Compound  Symmetry  Case  Theory  Result
Al$_{3}$NiMg  P2$_{1}$/m, No. 11  (10$\bar{1}$)-oriented surface, without spin polarization  r2SCAN  surface formation energy 1.1 J m-2
Mn2InCr3Se8  R-3m  -  HSE06  calculated VBM–CBM gap 1.0 eV
LaY2Ge4  Immm  (001) surface  r2SCAN  surface formation energy 0.9 J m-2
Ti4ON  P2/m  -  r2SCAN  modulus of elasticity in shear 108 GPa; Young's modulus 275 GPa